First-principles data

compound	system	method	remark	switching barrier [meV per formula unit]	energy of the reversed state relative to the start, with the dopants left in place [meV per formula unit]	spontaneous polarization (half the charge switched along c) [μC/cm²]
HfO2 in the polar orthorhombic Pca2_1 structure with S substituted on 3.12% of the anion sites	stress-free, Hf32O62S2 cell, uniform polarization reversal with the polar and spacer layers swapping roles	r2SCAN+rVV10	not checked against measurements	93.3	40.6	54.9